r2SCAN ΔSCF on r2SCAN+rVV10 geometries predicts that a surface Al atom (bonded to 5 O; 0.7 Å below the adsorbate-free surface's top heavy atom) beside reacted AlMe3 (split into CH3Al (on O) and 2 × CH3 (on Al)) on bare α-Al2O3(0001) (coverage 0.73 per nm²) (remark: its lab check passed, but had no case like this; its calibration, in a metal, may not carry over; other products may be lower) has a binding energy Eb of the aluminum 2p3/2 level with respect to the vacuum level of the surface without adsorbates (calibrated to one measured line) of 78.69 eV.